DFT results

compound & system & theory & remark & excess stress per face along the cell's 5.06 Å edge (positive if tensile) [N/m] & excess stress per face perpendicular to the cell's 5.06 Å edge (positive if tensile) [N/m] & magnitude of the shear excess stress per face along the cell's 5.06 Å edge [N/m] \\
\hline
polar o-phase (Pca21) ZrO$_2$ (101) film with 8 layers of metal ions and vacuum on both sides & polar axis ∥ c, 1×2 cell (74 Å²), F⁻ added on the (+) face and O→F substitution on the (−) face, 1 each per cell & r2SCAN+rVV10 & not checked against measurements; includes the effect of the field from its faces' net charge & -3.04 & 3.07 & 0.48 \\
unsupported (001) nanosheet comprising 6 cationic layers of t-Hf$_{0.5}$Zr$_{0.5}$O$_2$ (P42/nmc) & indices based on a 3.6 × 3.6 × 5.2 Å unit cell, layered Hf/Zr ordering, 1 adsorbed H$_2$O per face, 26 Å² surface cell & r2SCAN+rVV10 & not checked against measurements; the film left that phase as it relaxed, and what it became depends on the search & -0.40 & 0.61 & 1.78 \\